- amorphous-phase CaMgSi$_{2}$O$_{6}$, reaction Mg-O + HF → Mg-F + H-O of one molecule with one Mg-O bond, representative site with a 1.92 Å Mg–O bond, target Mg bound to 4 O, leaving O bound to 1 Si, 1 Mg and 1 Ca inclined at 128° and 133° to the bond: r²SCAN+rVV10 (remark: a learned potential made the glass; other bonds change too; the molecule falls apart with no barrier; the attacked bond doesn't fully break) ZPE correction to ΔE$_{rxn}$ (relative to the separated gas molecule and glass) 0.12 eV